DFT results

[r²SCAN] Ga₃NPAs in P3m1, trigonal: density of states within about 0.2 eV of the Fermi level = 0.072 states/eV per atom
[SevenNet-0 (machine-learned potential)] TiPtSi in F4̄3m, cubic, -0.8% biaxial strain in the (001) plane: volume = 17.1 Å³ per atom
[rev-vdW-DF2] LiSbO₂ in P4mm, tetragonal, +0.8% uniaxial strain along [110]: volume = 14.6 Å³ per atom
[PBE] Mn₂V₈CGe₆ in P3̄1m, trigonal: lattice constant a = 7.259 Å, lattice constant c = 4.850 Å